## NaMg2PdPt2 (P4/mmm), compare: mixture
RPBE against the same mixture results
energy in RPBE above the mixture of its competing phases: 67 meV per atom

## perovskite CaNiH3, compare: mixture
RPBE against the same mixture results
energy in RPBE above the mixture of its competing phases: -24 meV per atom

## BaHF (P4/nmm), compare: mixture
RPBE against the same mixture results
energy in RPBE above the mixture of its competing phases: 65 meV per atom

## LiCa2NpO6 (P21/c), compare: mixture
RPBE against the same mixture results
energy in RPBE above the mixture of its competing phases: 16 meV per atom

## SrIn3 (I4/mcm), compare: mixture
RPBE against the same mixture results
energy in RPBE above the mixture of its competing phases: 34 meV per atom

## Ti2B2O (P-6m2), compare: mixture
RPBE against the same mixture results
energy in RPBE above the mixture of its competing phases: 59 meV per atom

## tetragonal PtO, compare: mixture
RPBE against the same mixture results
energy in RPBE above the mixture of its competing phases: 153 meV per atom

## TiNiB (Cmcm), compare: mixture
RPBE against the same mixture results
energy in RPBE above the mixture of its competing phases: 60 meV per atom

## Li3(N3)Br2 (C2/m), compare: mixture
RPBE against the same mixture results
energy in RPBE above the mixture of its competing phases: 79 meV per atom

## Ag2PbBr4 (I4/mmm), compare: mixture
RPBE against the same mixture results
energy in RPBE above the mixture of its competing phases: 34 meV per atom

## Ca3GaN (Pm-3m), compare: mixture
RPBE against the same mixture results
energy in RPBE above the mixture of its competing phases: 38 meV per atom

## RbZrCl5 (C2/m), compare: mixture
RPBE against the same mixture results
energy in RPBE above the mixture of its competing phases: 48 meV per atom